Computed values

Within r²SCAN+rVV10, ordered Ba0.8Sr0.2S (Immm) is found to have an E_f of -2.44 eV atom⁻¹.
ilmenite sodium bismuthate was studied in DFT (r2SCAN), where its E_f equals -1.28 eV atom⁻¹.
Within DFT (r2SCAN), wurtzite beryllium sulfide is found to have an E_f of -1.21 eV atom⁻¹. Measurements on BeS (F-43m) find a formation enthalpy of -233.9 kJ/mol, or -1.212 eV/atom (298 K).
MgHgTe2 (I-42d) was studied in r²SCAN+rVV10, where its E_f equals -0.58 eV atom⁻¹.
Within r²SCAN+U, NaFeZr2F11 (C2/m) is found to have an E_f of -3.64 eV atom⁻¹.
Within r²SCAN+U, elpasolite-type (NH4)2NaFeF6 is found to have an E_f of -1.57 eV atom⁻¹.
YAgTe2 (P-421m) was studied in r²SCAN+rVV10, where its E_f equals -1.08 eV atom⁻¹.
FrCu2Cl3 (Cmcm) was studied in r²SCAN+rVV10, where its E_f equals -1.19 eV atom⁻¹.